amorphous La–Zr–O (26 at.% La, 11.7 at.% Zr and 62.3 at.% O) by r²SCAN+rVV10 (remark: a learned potential made the glass) → harmonic specific heat at 500 K 0.408 J g⁻¹ K⁻¹, harmonic specific heat at 600 K 0.417 J g⁻¹ K⁻¹